{"compound": "alpha-cristobalite SiO2", "system": "(0 0 1) face, film thickness 8.6 Å", "experiment": "SiO2 (amorphous): mean surface energy 0.26 J/m² (296 K, total surface energy, anhydrous, heat of solution)", "method": "LDA", "surface energy [J/m²]": 2.3}
{"compound": "stage-2 lithiated graphite (LiC12)", "system": "two-dimensional crystal, 1L", "method": "r²SCAN", "density of states at the Fermi level [states/eV per atom]": 0.182}